{"compound": "CuNaSe3Zr", "space_group": "Pnma, #62", "method": "DFT-r2SCAN", "density [g/cm³]": 5.10, "energy above competing phases [meV/atom]": -25, "cohesive energy [eV/atom]": 4.29}